amorphous Si3N4 with surface densities of 4.3 NH2 and 4.3 NH per nm², BCl3 adsorbed, lateral cell area: 1.16 nm² by transition-state theory on r2SCAN+rVV10 (remark: not checked against measurements; includes a surface proton's move; one patch of a glass that a learned potential made; the slab has a lower form) → Arrhenius desorption activation energy of the intact molecule at 250 °C 1.68 eV, log10 of the pre-exponential factor for molecular desorption in s⁻¹ at 250 °C 17.4, log10 of the molecular desorption rate constant in s⁻¹ at 150 °C -2.6, log10 of the molecular desorption rate constant in s⁻¹ at 250 °C 1.2, log10 of the molecular desorption rate constant in s⁻¹ at 350 °C 3.8, log10 of the molecular desorption rate constant in s⁻¹ at 450 °C 5.7